DFT results

r2SCAN+rVV10 gives Si3S4 in #119 a ΔEf of -0.58 eV/atom. DFT-r2SCAN gives BaCo4N2 in #141 (remark: the magnetic order is undecided) a net spin moment of 1.06 μB per atom. r2SCAN+rVV10 gives BiAl3O6 in #162 a ρ of 5.58 g/cm3, an E_compound − E_competing phases of 162 meV atom⁻¹ and a cohesive energy per atom of 5.80 eV/atom. r2SCAN+U predicts that Mo2O3 in R-3c has a cell volume per atom of 11.9 Å^3/atom.